DFT results

When a sheet of ScBi2SbTe6 in Cm (1 layer) is calculated with DFT-HSE06 (remark: doubtful), the ionization energy is 5.3 eV.